F-decorated O vacancy near the interface of amorphous SiO2 on amorphous InGaZnO4 (interface model 2), depth in a-InGaZnO4 = 2.1 Å, relative to interface 2; HSE06 (remark: one site in one model; a lower structure may be missing; not checked against measurements); binding energy (positive if bound) relative to interstitial F 7.0 Å into the amorphous InGaZnO4, Fermi level at the VBM of amorphous InGaZnO4: 1.10 eV